Relaxed structures from a DFT study of Fe on La's site in La2O3 (P-3m1)

They can include metastable forms, forms that only their symmetry keeps from distorting, and reference structures, such as a clean host or a free molecule. Many lattices were held, and may come from another functional. Learned potentials proposed many of the starting structures, and made any amorphous part.

A supercell with the defect (1 Fe, 47 La and 72 O atoms, charge +1, net moment 6 μB), relaxed in HSE06:
120
Lattice="0 13.6321 0 11.8057 -6.816 0 0 -6.816 -12.254" pbc="T T T"
O 7.863 -6.824 -12.25
O 7.879 -0.008 -12.25
O 9.836 -3.408 -12.238
O 1.968 -3.285 -12.179
O 5.905 3.408 -12.239
O 4.246 -6.937 -12.123
O 11.495 -0.121 -12.123
La 11.763 -11.44 -10.76
La 9.871 -7.964 -10.753
La 3.978 -4.624 -10.761
La 5.87 -1.148 -10.754
La 1.968 5.698 -10.779
La 5.929 -7.953 -10.72
La 7.885 -4.569 -10.726
La 11.771 -4.496 -10.743
La 9.812 -1.137 -10.72
La 1.967 -1.031 -10.723
La 7.856 2.246 -10.726
La 3.97 2.32 -10.743
O 7.94 -9.131 -10.09
O 1.968 -5.675 -10.137
O 9.854 -5.689 -10.096
O 0.044 -2.308 -10.134
O 3.89 -2.308 -10.134
O 7.801 -2.314 -10.09
O 5.887 1.127 -10.096
O 1.967 1.202 -10.122
O 0.011 4.543 -10.057
O 3.925 4.543 -10.057
O 5.942 -5.664 -10.019
O 9.799 1.152 -10.019
O 11.802 -11.387 -8.309
O 9.864 -7.964 -8.335
O 3.939 -4.571 -8.31
O 7.892 -4.548 -8.264
O 1.967 -1.082 -8.321
O 5.877 -1.148 -8.335
O 0 2.283 -8.295
O 3.936 2.283 -8.295
O 7.849 2.268 -8.264
O 1.968 5.714 -8.33
O 5.939 -7.957 -8.238
O 9.802 -1.141 -8.238
La 9.854 -5.701 -7.65
La 0.01 -2.294 -7.687
La 3.925 -2.294 -7.687
La 7.83 -2.283 -7.652
La 1.968 1.173 -7.665
La 7.911 4.532 -7.651
La 0.011 4.574 -7.66
La 3.924 4.574 -7.66
La 1.968 7.952 -7.659
La 5.912 -5.672 -7.623
La 5.887 1.115 -7.65
La 9.829 1.144 -7.623
O 1.968 -3.346 -6.152
O 7.952 -6.809 -6.074
O 11.78 -6.812 -6.144
O 5.858 -3.375 -6.132
O 9.88 -3.449 -6.064
O 3.961 0.004 -6.143
O 7.789 0.006 -6.075
O 5.861 3.367 -6.064
O 9.883 3.441 -6.132
O 1.968 3.472 -6.149
O 0.025 6.8 -6.097
O 3.91 6.8 -6.097
La 11.775 -4.504 -4.699
La 1.968 -1.143 -4.707
La 3.966 2.312 -4.699
La 9.851 -7.944 -4.611
La 7.916 -4.556 -4.58
La 3.945 -4.518 -4.582
La 5.89 -1.128 -4.611
La 9.828 -1.132 -4.61
La 7.826 2.26 -4.58
La 11.796 2.298 -4.581
La 1.968 5.698 -4.606
La 5.913 5.684 -4.609
O 1.967 1.162 -4.151
O 7.873 -2.281 -3.96
O 9.831 1.148 -3.959
O 7.868 4.535 -3.96
O 5.91 7.964 -3.959
O 9.917 -5.643 -3.892
O 11.787 -2.298 -3.92
O 3.871 -2.237 -3.921
O 5.824 1.172 -3.893
O 3.954 4.519 -3.921
O 1.967 7.978 -3.941
O 0.064 11.395 -3.921
O 7.899 -4.556 -2.154
O 5.914 -1.148 -2.204
O 9.839 -1.133 -2.171
Fe 1.968 1.157 -2.233
O 7.841 2.26 -2.154
O 1.968 5.685 -2.171
O 5.902 5.683 -2.17
O 9.827 5.668 -2.205
O 1.968 -0.746 -2.117
O 0.352 2.144 -2.066
O 3.585 2.144 -2.067
O 11.799 2.313 -2.146
O 3.942 9.129 -2.146
La 9.912 -5.706 -1.484
La 7.862 -2.275 -1.527
La 11.789 -2.262 -1.537
La 3.915 -2.18 -1.503
La 5.828 1.11 -1.484
La 9.825 1.156 -1.52
La 7.879 4.541 -1.527
La 3.952 4.554 -1.537
La 1.968 7.974 -1.527
La 5.916 7.972 -1.52
La 0.02 11.452 -1.503
O 9.953 -3.473 -0.08
O 5.788 3.343 -0.08
O 1.967 10.397 -0.074
O 0.021 6.789 -0.014
O 3.914 6.79 -0.014

A supercell with the defect (1 Fe, 47 La and 72 O atoms, charge +1, net moment 4 μB), relaxed in HSE06:
120
Lattice="0 13.6321 0 11.8057 -6.816 0 0 -6.816 -12.254" pbc="T T T"
O 4.249 -6.977 -12.175
O 1.968 -3.048 -12.187
O 11.492 -0.162 -12.17
La 9.869 -7.945 -10.75
La 0.003 -4.559 -10.781
La 3.931 -4.557 -10.782
La 5.873 -1.127 -10.751
La 1.966 5.692 -10.792
La 5.919 -7.948 -10.735
La 7.85 -4.567 -10.734
La 11.77 -4.512 -10.749
La 1.967 -1.133 -10.749
La 9.822 -1.133 -10.735
La 7.892 2.25 -10.735
La 3.97 2.307 -10.749
O 1.968 1.226 -10.154
O 7.945 -9.125 -10.107
O 11.776 -9.109 -10.063
O 1.968 -5.681 -10.148
O 9.825 -5.678 -10.109
O 3.965 -2.291 -10.064
O 7.795 -2.31 -10.107
O 5.914 1.139 -10.11
O 0.017 4.538 -10.061
O 3.917 4.54 -10.063
O 5.905 -5.65 -10.033
O 9.835 1.165 -10.031
O 5.933 -7.961 -8.254
O 9.845 -7.936 -8.304
O 0.021 -4.561 -8.296
O 3.914 -4.56 -8.297
O 7.873 -4.54 -8.278
O 11.784 -4.541 -8.315
O 1.967 -1.12 -8.288
O 5.898 -1.119 -8.306
O 9.808 -1.146 -8.253
O 3.957 2.277 -8.316
O 7.868 2.277 -8.279
O 1.967 5.697 -8.319
La 11.799 -9.108 -7.684
La 9.825 -5.681 -7.664
La 3.943 -2.29 -7.684
La 7.835 -2.272 -7.656
La 5.916 1.135 -7.665
La 1.968 1.163 -7.712
La 7.905 4.544 -7.656
La 0.005 4.563 -7.679
La 3.93 4.565 -7.68
La 1.968 7.937 -7.664
La 5.891 -5.673 -7.638
La 9.849 1.142 -7.637
O 7.931 -6.801 -6.084
O 9.897 -3.464 -6.075
O 5.868 -3.382 -6.128
O 1.968 -3.334 -6.092
O 0.035 0.048 -6.101
O 3.903 0.048 -6.105
O 7.808 0.016 -6.085
O 1.969 3.361 -6.145
O 5.846 3.355 -6.076
O 9.872 3.432 -6.127
O 0.019 6.789 -6.104
O 3.916 6.79 -6.106
La 1.966 -1.211 -4.759
La 11.729 -4.504 -4.741
La 4.014 2.316 -4.745
La 9.835 -7.946 -4.616
La 7.888 -4.566 -4.583
La 3.941 -4.521 -4.582
La 5.906 -1.129 -4.616
La 9.855 -1.141 -4.587
La 7.854 2.249 -4.583
La 11.799 2.293 -4.582
La 1.967 5.698 -4.615
La 5.888 5.677 -4.588
O 1.972 1.142 -4.053
O 7.886 -2.286 -3.973
O 7.855 4.53 -3.972
O 1.968 7.982 -3.959
O 9.889 -5.65 -3.911
O 3.879 -2.238 -3.925
O 9.842 1.134 -3.949
O 5.851 1.168 -3.91
O 0.003 4.493 -3.927
O 3.934 4.495 -3.927
O 5.899 7.952 -3.95
O 0.055 11.392 -3.926
Fe 1.97 1.143 -2.322
O 7.889 -4.561 -2.156
O 5.938 -1.157 -2.234
O 9.858 -1.152 -2.159
O 1.963 -0.688 -2.159
O 0.378 2.058 -2.161
O 3.552 2.061 -2.162
O 7.853 2.255 -2.156
O 1.966 5.731 -2.229
O 5.885 5.667 -2.16
O 9.803 5.659 -2.233
O 11.803 2.303 -2.15
O 3.938 9.12 -2.15
La 9.894 -5.727 -1.491
La 7.879 -2.284 -1.541
La 3.947 -2.192 -1.498
La 5.85 1.089 -1.49
La 9.838 1.132 -1.517
La 0.071 4.519 -1.498
La 3.865 4.525 -1.497
La 7.862 4.532 -1.541
La 11.793 4.623 -1.498
La 1.968 7.976 -1.533
La 5.903 7.95 -1.518
O 10.006 -3.517 -0.097
O 5.732 3.299 -0.102
O 1.967 10.452 -0.116
O 5.884 -3.378 -0.012
O 7.828 0.008 -0.014
O 11.8 -0.038 -0.018
O 9.857 3.436 -0.011
O 3.94 6.776 -0.023
O 7.91 6.823 -0.01
